Calculated properties

Zr$_5$W (space group C2/m) | HSE06 hybrid DFT | lowest optical-branch frequency at the BZ center (negative for an imaginary mode): -70.14 1/cm
Ti$_4$Rh (space group R$\bar{3}$m) | MACE-MPA-0 (machine-learned potential) | lowest optical-branch frequency at the BZ center (negative for an imaginary mode): 128.7 1/cm
TiAuGa (space group F$\bar{4}$3m) | PBEsol+DMFT | largest lasting magnetic moment of any d shell in the paramagnetic regime: 0.052 Bohr magnetons | maximum equal-time d-shell moment: 1.627 Bohr magnetons
Ru10SiGe (space group C2/m) | r2SCAN meta-GGA | density of states N(E) averaged over approximately E$_F$ ± 0.4 eV: 1.010 states/eV per atom | Γ-point frequency of the computational cell's topmost phonon branch: 258.3 1/cm
β-V2O5 (space group P21/m), -1.2% uniaxial strain along [100] | HSEsol | theoretical energy gap: 2.8 eV; vs lab value: unstrained V2O5 (Pmmn): band gap 2.17 eV
Rb3Na2I5 (space group Immm) | DFT-LDA | directional harmonic mean hole mass ⟨1/m$_h$*⟩⁻¹: 0.853 m_0
Ca2Pt3Ag (space group R-3m), on the lattice of Ca2Pt3Cu | GGA-PBEsol | ρ$_{ab}$ (phonon-limited, 300 K): 21.44 μΩ-cm | c-axis electron-phonon resistivity at 300 K: 22.04 μΩ-cm | λ$_{ep}$: 0.328 | electron MFP at 300 K: 7.213 nm
fluorite-type SrCl$_2$, under uniaxial strain of -2.4% in the [110] direction | r2SCAN+D3(BJ) | strain energy: 1.701 meV per atom | uniaxial tensile stress (negative in compression): -0.801 GPa
Zr$_4$InAl (space group P$\bar{6}$m2) | HSE12 | single-crystal elastic constant C33: 201.5 GPa | single-crystal elastic constant C44: 63.63 GPa | Poisson's ratio ν$_H$ in the Hill approximation: 0.275 | longitudinal wave velocity of the polycrystalline aggregate: 5.326 km s⁻¹ | transverse sound velocity v$_t$ of the polycrystalline aggregate: 2.969 km s⁻¹ | Debye characteristic temperature from elastic data: 354.5 K
Cs$_4$AuHCl$_2$ (space group P2/m), under uniaxial strain of +1% in the [010] direction | r2SCAN meta-GGA | strain energy: 0.133 meV per atom | uniaxial tensile stress (negative in compression): 0.100 GPa
FeCo$_3$Pt$_2$ (space group P2/m) | WC | magnetization M: 1.4 μB/atom
HHgOF (space group Pnma) | r2SCAN meta-GGA | directional harmonic mean hole mass ⟨1/m$_h$*⟩⁻¹: 1.448 m_0